## (110) Co₄GaSc₅ surface [P4/mmm, tetragonal], 4.4 Å thick film
DFT (r2SCAN) results
E_vac − EF: 3.57 eV

## (100) Pd₄Sn surface [Fdd2, orthorhombic], 4.8 Å thick film
DFT (PBEsol) results
remark: doubtful: the cells may differ in a second way, such as a distortion that only some of them made, so their differences needn't come from the stated change
E_vac − EF: 5.07 eV

## CoGaMnNb, (110) surface slab, roughly 10 angstroms thick
DFT (PBEsol) results
E_vac − EF: 4.62 eV

## AlInS₃, Cl on the S site (site 1 of 3) in a sheet, 1 out of 24
DFT (PBEsol) results
remark: doubtful
E_vac − EF: 4.50 eV